DFT results

| formula | symmetry | case | theory | remark | result |
|---|---|---|---|---|---|
| hydrogen impurity at the Σ5 (310)[001] symmetric tilt boundary in fcc copper | - | interstitial, 1.24 solute atoms per nm² | LAK + Landauer transport | the same calculation in r2SCAN missed its lab check on pure metals' clean boundaries; may not be converged | solute contribution to the specific grain boundary resistance 0.021 fΩ m²; RA 0.178 fΩ m²; ⟨R⟩, average electron reflection probability 16.9 %; G/A (Landauer) 0.9485 ×10¹⁵ S/m² |
| beta-Si3N4 | - | vacancy on the Si sublattice, net spin 1 μB at charge -3 and 0 μB at charge -4 | DD-r2SCAN | an unsure charge correction; such values missed their lab check | E(q = -3, Req of q = -4) − E(q = -3, Req of q = -3) 0.86 eV; Huang–Rhys factor for lattice relaxation after the charge-state change -4 → -3, evaluated in charge state -3 12; effective vibrational quantum ħΩ at charge -3 along the generalized coordinate Q between charge states -3 and -4 62 meV; E(q = -4, Req of q = -3) − E(q = -4, Req of q = -4) 0.93 eV; Huang–Rhys factor for lattice relaxation after the charge-state change -3 → -4, evaluated in charge state -4 12; effective vibrational quantum ħΩ at charge -4 along the generalized coordinate Q between charge states -3 and -4 67 meV |
| Si | - | vanadium at a substitutional site, charge -1, spin 1, about Td symmetry, nucleus: V with 4 Si at 2.44 to 2.45 Å, part of the defect and with the most spin | DFT-HSE06 | transition-metal guests' couplings missed their lab check; the orbital term is left out, and may be large | Fermi contact contribution to the ⁵¹V hyperfine coupling -29.7 MHz; ⁵¹V anisotropic hyperfine coupling constant b (A∥ = A_iso + 2b) 0.00 MHz |
| free-standing (-111) slab of monoclinic (P21/c) ZrO2 with 6 cation layers | - | bare, doped with 1 La for Zr and 1 interstitial H per 44 Å² cell, dopants in the middle layers | one-shot HSE06 on r2SCAN+rVV10 orbitals and geometries | not checked against measurements; the k-mesh can miss a band edge | surface ionization potential on the side where the vacuum level lies higher 7.58 eV; IP (surface with the lower vacuum level) 7.00 eV; depth of the conduction band minimum below the higher of the two surface vacuum levels 3.03 eV; EEA on the low-vacuum-level side of the slab 2.45 eV; computed electronic band gap (counting any surface states) 4.55 eV |
| aniline adsorbed on Ru(0001), with a quarter layer of O in hcp hollows (2×2) | - | coverage 0.99 per nm², intact | rev-vdW-DF2 | - | minimum N-Ru distance between adsorbate N and surface Ru 2.25 angstrom |
| amorphous In-Ga-Zn oxide (In:Ga:Zn = 3:1:1) | - | O atom (bonded to 3 In at 2.05 to 2.21 Å), defect-free, quenched sample 1 | HSE06 on r2SCAN geometries | such values missed their lab check; a learned potential made the glass | ¹⁷O quadrupolar coupling constant C_Q 4.10 MHz |
| amorphous GaF3 model | - | reaction Ga(hfac)2* + F* + Hhfac(g) → Ga(hfac)3* + HF(g) at a top Ga atom (originally bonded to 5 F), 1.39 nm² cell | HSE06-D3(BJ)//r2SCAN+rVV10 | not checked against measurements; a state may be metastable; crowded by its periodic images; one site of one small amorphous model | reaction energy of the ligand's uptake 1.07 eV |
| InGaZnO4 | P2/m | Re on Ga's site, with its cations ordered, net spin 2 μB at charge +2 and 3 μB at charge +1 | DD-r2SCAN | - | offset ΔQ of the potential energy curve minima for charge states +2 and +1 3.75 amu^½ Å; largest single-atom relaxation between charge states +2 and +1 0.21 angstrom |
| monoclinic (P21/c) HfO2 with Y on 12.5% and Ce on 6.25% of cation sites and compensating vacancies on 3.12% of O sites | - | stress-free, one quasi-random Hf26Y4Ce2O62 cell | r2SCAN+rVV10 | - | mean static k value at fixed strain 18.1; smallest principal component of the clamped static dielectric tensor 16.3; median principal value of the static relative permittivity tensor, constant strain 18.0; highest principal static k value at fixed strain 20.0 |
| Ga2O3 with an amorphous structure | - | O atom (bonded to 3 Ga at 1.83 to 2.01 Å), defect-free, quenched sample 2 | r2SCAN with semicore states | such values missed their lab check; a learned potential made the glass | ¹⁷O quadrupolar coupling constant C_Q 5.42 MHz |
| Ru_5 supported on α-cristobalite SiO2(101) with Si-CH3 groups at a coverage of 4.9 nm⁻² | - | lowest form found, unreacted with the surface | r2SCAN+rVV10 | this method missed its lab check | ΔE per atom relative to bulk metal 3.42 eV; energy released per atom on forming the adsorbed cluster from free gas-phase atoms (positive if exothermic) 3.25 eV |
| TiC | No. 225 | (311) cleavage, cut between atomic planes 0.65 Å apart, with C outermost on one side and Ti on the other | r2SCAN+rVV10 on r2SCAN geometries | not checked against measurements; may depend on the slab's thickness; r2SCAN probably overstates the clean faces' magnetism | relaxed work of separation W_sep in the 1×1 surface cell (both surfaces combined) 6.88 J m⁻² |
| Ti2Cd | No. 139 | r2SCAN structure | LAK | - | mean Fermi velocity vF 4.32 ×10⁵ m/s |
| pristine TiN(100) | - | ordered monolayer of the carboxylic acid C7H6O2 (R-COOH → RCOO* + ½ H2, R = phenyl) | BEEF-vdW on rev-vdW-DF2 geometries | not checked against measurements; a small difference, which magnifies errors | energy change per molecule added on taking the packing density from 3.20 to 3.74 per nm² (negative if energy is released) -2.7 eV; energy change per molecule added on taking the packing density from 3.74 to 4.48 per nm² (negative if energy is released) -2.1 eV |
| third transition state in the aqueous cleavage of the Si-N bond of Si(NHSiH3)2F-NHSiH3 (a cluster model of silicon nitride) by NH2OH (by its O) | - | 3 further explicit waters, etchant at 1 mol/L, associative path; at this point: Si-N breaks | B3LYP-D4/C-PCM | - | silicon–nitrogen separation along the bond to the leaving group 2.629 angstrom; modulus of the imaginary frequency ωi 95 1/cm |
| HfO2(-111) (monoclinic, hydroxylated, 2.3 terminal OH nm⁻² + 2.3 bridging OH nm⁻²) | - | surface O atom (bonded to 2 H and Hf; 0.2 Å above the adsorbate-free surface's top heavy atom) beside intact adsorbed MoOCl4, coverage 0.76 per nm² | r2SCAN ΔSCF on r2SCAN+rVV10 geometries | its lab check passed, but had no case like this; partly dissociated, with a bond stretched by over 18%; a bond of the surface opens | EB(O 1s) (adsorbate-free surface E_vac = 0, calibrated to one experimental line) 539.35 eV; O 1s binding energy shift relative to the substrate peak 4.14 eV; initial-state O 1s chemical shift referenced to the substrate signal 2.21 eV; final-state contribution to the O 1s core-level shift relative to the substrate peak 1.93 eV |